Simulation summary

HfS2 (P-3m1) with V on 11.1% of the Hf sites (1.7×10²¹ cm⁻³), bulk layered crystal, periodic array of neutral dopants, at the undoped r2SCAN+rVV10 lattice, no spin-orbit coupling by LAK on r2SCAN+rVV10 geometries (remark: not checked against measurements; the valence band edge is ill-defined) → calculated mean energy of the 2nd-lowest majority-channel V d in-gap level relative to the valence band top 0.82 eV, calculated bottom of the second-lowest majority-spin V d level in the gap (above the valence band edge) 0.73 eV, calculated top of the second-lowest majority-spin V d level in the gap (above the valence band edge) 0.85 eV, filling of the second-lowest in-gap V d level (majority spin) 0.0 %, share on V of the second-lowest majority-spin V d level in the gap 81 %